Computed values

Calculations on the (11-20) surface of CdZn2S2Se [R3m] (7.9 Å film) with HSE06 yield an ionization potential (IP) of 6.50 eV.